First-principles data

- ordered Ta₀.₅Nb₀.₅N in C2/m: DFT-r2SCAN density of electronic states g(E) within roughly 0.2 eV on either side of the Fermi level 0.299 states/eV per atom
- BaCaPd4Bi4 in I4/mmm: MS2 density of electronic states g(E) within roughly 0.2 eV on either side of the Fermi level 0.463 states/eV per atom
- Pt2Ru2GeSi3 in Pm: rSCAN (remark: doubtful) density of electronic states g(E) within roughly 0.2 eV on either side of the Fermi level 0.076 states/eV per atom
- BaSnO₂S in P4/mmm: DFT-r2SCAN (remark: doubtful) density of electronic states g(E) within roughly 0.2 eV on either side of the Fermi level 0.056 states/eV per atom
- TiSi₂NbC₄ in P3m1, -2.4% equibiaxial strain in (0001), other strain components zero: RPBE density of electronic states g(E) within roughly 0.2 eV on either side of the Fermi level 0.312 states/eV per atom
- Pb₃Ge₂ in R3̄m: DFT (LDA) density of electronic states g(E) within roughly 0.2 eV on either side of the Fermi level 0.475 states/eV per atom
- MnFePtCo₅ in Pmmm: DFT-PBEsol density of electronic states g(E) within roughly 0.2 eV on either side of the Fermi level 1.250 states/eV per atom, spin polarization around the Fermi energy -40.87 %, maximum spin magnetic moment on a single atom 3.022 Bohr magnetons
- Bi₂RuFeO₆ in R3, +2% biaxial strain parallel to (0001): DFT-PBEsol density of electronic states g(E) within roughly 0.2 eV on either side of the Fermi level 0.658 states/eV per atom, spin polarization around the Fermi energy 19.00 %, maximum spin magnetic moment on a single atom 3.610 Bohr magnetons, strain energy 7.193 meV per atom, average in-plane stress (σxx + σyy)/2 (tensile > 0) 4.965 GPa
- ZrTiSi2 in P21/m, +1% biaxial strain in the (010) plane: DFT-PBEsol density of electronic states g(E) within roughly 0.2 eV on either side of the Fermi level 0.333 states/eV per atom
- WP₂ in I4/mmm, in the WAs₂ lattice: LDA+SOC density of electronic states g(E) within roughly 0.2 eV on either side of the Fermi level 0.618 states/eV per atom, mean Fermi velocity ⟨vF⟩ 4.945 10⁵ m/s
- ZnCdSe2 in P4mm: rev-vdW-DF2 density of electronic states g(E) within roughly 0.2 eV on either side of the Fermi level 0.410 states/eV per atom, mean Fermi velocity ⟨vF⟩ 4.437 10⁵ m/s
- HfV₃N₄ in Cmmm: DFT-PBE (remark: doubtful) density of electronic states g(E) within roughly 0.2 eV on either side of the Fermi level 0.685 states/eV per atom, spin polarization around the Fermi energy 36.32 %, maximum spin magnetic moment on a single atom 0.995 Bohr magnetons
- Nb₄VC₅ in R3̄m, at a pressure of 4 GPa: PBE+SOC density of electronic states g(E) within roughly 0.2 eV on either side of the Fermi level 0.419 states/eV per atom
- Ge2Ga2Te5 in R3m: AM05 (remark: doubtful) density of electronic states g(E) within roughly 0.2 eV on either side of the Fermi level 0.282 states/eV per atom
- ZrVSe₂Te₂, nanosheet: DFT-PBE density of electronic states g(E) within roughly 0.2 eV on either side of the Fermi level 0.532 states/eV per atom, spin polarization around the Fermi energy 51.10 %
- NiW in P4/mmm, +2.4% shear strain between [100] and [001]: rSCAN density of electronic states g(E) within roughly 0.2 eV on either side of the Fermi level 0.849 states/eV per atom, strain energy 3.746 meV per atom, shear stress 3.829 GPa